GGA-PBE predicts that the PbSnTe3 (11-20) surface (R3m, #160) (6.5 Å film) has a ⟨d_NN⟩ of 2.885 angstrom, an extent of the slab's atomic coordinates along the surface normal of 5.161 angstrom and a minimum nearest-neighbour distance of 2.760 angstrom.
SevenNet-0 (machine-learned potential) gives Cl substituting for O (next to 1 Zr) in Pb2ZrTiO6 (P4mm) (1 in 18) a substitution energy of 1.97 eV.